{"compound": "SiC", "space_group": "F-43m", "system": "recoiling C atom, bonded to 4 Si, 184-atom cell at 0 K, kicked along [-0.2 -1 -0.57], 29° from pointing at a bonded neighbour, on a line that passes 0.9 Å from the Si atom 1.6 Å ahead, one trajectory after a recoil of 35.7 eV", "method": "r²SCAN molecular dynamics", "number of C lattice sites left unoccupied": 0.00, "number of Si lattice sites left unoccupied": 0.00, "total number of atoms left in interstitial, off-lattice or antisite positions": 1, "number of same-species replacements": 0.00, "final PKA displacement [Å]": 1.2}